DFT results

formula  method  Mo-C distance in the transition state (breaking bond) [Å]  magnitude of the transition state's imaginary frequency (rigid slab) [cm-1]  net Bader charge on the adsorbate in the transition state [e]  zero-point correction to the forward barrier [eV]
formation of Mo(C6H6)* and cyclo[CCHCHCHCHCH]* from Mo(cyclo[CCHCHCHCHCH])(C6H6)* on the Mo5Si3(110) surface terminated by Si atoms  rev-vdW-DF2  2.70  129  -0.05  -0.03